Simulation summary

- Mo2 Ti1 [I4/mmm]: GGA-PBE (remark: without LO-TO splitting) highest optical phonon frequency at Γ 256 cm⁻¹